First-principles data

Within r2SCAN+rVV10, AuScSnTe3 in Cmcm is found to have an interband onset of 0.56 eV, a sunlight absorbed by an opaque piece of 53 %, a daylight through a 10 nm film of 18 %, a width of hyperbolic range of 0.00 eV and a mean interband ε2 from 800 to 2500 nm of 5.3.
Within DFT (r2SCAN), Nb2CoB2 in P4/mbm is found to have a quadrupole coupling size (Co) of 5.26 MHz, a highest NQR line (Co) of 1.13 MHz, a field gradient Vzz (B) of 0.31 ×10²¹ V/m², a field gradient's asymmetry (B) of 0.94, a quadrupole coupling size (B) of 0.307 MHz and a highest NQR line (B) of 0.174 MHz.